Calculated properties

r2SCAN meta-GGA gives KNaBiNbO6 in No. 216 (remark: doubtful: the cell and its end members may not have kept one structure) an energy of mixing ΔE_mix (reference states: K2BiNbO6 and Na2BiNbO6, both in space group Fm-3m) of 2.068 meV per atom.